DFT results

## hydroxylated m-HfO2(-111) with terminal and bridging OH coverages of 2.3 and 2.3 nm⁻², N atom (bonded to 2 C and Si) of intact adsorbed SiH2(NMe2)2, adsorption density 0.76 nm⁻²
r2SCAN ΔSCF on r2SCAN+rVV10 geometries results
remark: its lab check passed, but had no case like this; a bond of the surface opens
N 1s core-level binding energy (CLBE, from the surface's pre-adsorption vacuum level, aligned to one measured peak): 403.29 eV